DFT results

Q: What does DFT-HSE06 give for orthorhombic FeGaO3 (Pna21)?
A: The calculated bandgap is 3.66 eV.
Experiment gives it a band gap of 2.7 eV (approximate value, photocatalyst sample).